compound & system & functional & remark & log10 D (cm²/s) at 100 °C, E_F at the CBM, with trapping in charge state 0 & log10 D (cm²/s) at 200 °C, E_F at the CBM, with trapping in charge state 0 & log10 D (cm²/s) at 300 °C, E_F at the CBM, with trapping in charge state 0 & log10 D (cm²/s) at 400 °C, E_F at the CBM, with trapping in charge state 0 \\
\hline
an O vacancy in amorphous InGaZnO4 of low density (5.53 g/cm³) & 168-atom sample no. 3 & HISS + transition-state theory with r2SCAN prefactors & a learned potential made the glass; not checked against measurements; corrected for the glass's own relaxation & -26.0 & -20.3 & -16.5 & -13.9 \\